{"compound": "oxygen vacancy (V_O) in the vicinity of the Al2O3/GaN(0001) interface", "system": "1.7 Å into the amorphous Al2O3 from interface 2, the N face, (000-1), of GaN against Al2O3, at a site bonded to 3 Al", "method": "HISS", "remark": "one site in one model; a metastable level in HSE06; the defect moves or rebonds away from this site; the same calculation in HSE06 missed its lab check", "(+1/0) charge transition level above the VBM of GaN [eV]": 2.26}
{"compound": "near-interface V_O, SiO2 on the polar faces of GaN", "system": "1.4 Å into the amorphous SiO2 from interface 2, the N face, (000-1), of GaN against SiO2, at a site bonded to 2 Si", "method": "TASK", "remark": "one site in one model; a metastable level in HSE06; the same calculation in HSE06 missed its lab check", "(+1/0) charge transition level above the VBM of GaN [eV]": 0.87}
{"compound": "near-interface interstitial H atom in the pseudomorphic Al0.25Ga0.75N-on-GaN(0001) stack", "system": "0.1 Å into the Al0.25Ga0.75N from interface 2, the N face, (000-1), of GaN against Al0.25Ga0.75N, bonded to 1 Ga + 1 N at charge +1, bonded to 1 Al + 2 Ga at charge -1", "method": "HISS", "remark": "one site in one model; one charge is only metastable; the same calculation in HSE06 missed its lab check", "(+1/0) charge transition level above the VBM of GaN [eV]": 4.20}
{"compound": "near-interface V_N, Si3N4 on the polar faces of GaN", "system": "3.9 Å into the GaN from interface 1, the Ga face, (0001), of GaN against Si3N4, at a site bonded to 4 Ga", "method": "TASK", "remark": "one site in one model; one charge is only metastable; the same calculation in HSE06 missed its lab check", "(+3/+1) charge transition level above the VBM of GaN [eV]": -0.05, "(+2/+1) charge transition level above the VBM of GaN [eV]": -0.14}